{"formula": "SrNb2O4", "sg": "Pbcm", "xc": "r²SCAN", "hydrogenic acceptor binding energy [meV]": 76.4, "effective acceptor Bohr radius aA [angstrom]": 8.3, "static dielectric constant for point-charge screening": 11.4}
{"formula": "InSbSe", "sg": "P21/m", "xc": "r2SCAN+rVV10", "hydrogenic acceptor binding energy [meV]": 112.8, "effective acceptor Bohr radius aA [angstrom]": 6.6, "hydrogenic donor binding energy [meV]": 46.2, "aB* of a hydrogen-like donor [angstrom]": 16.2, "static dielectric constant for point-charge screening": 9.5}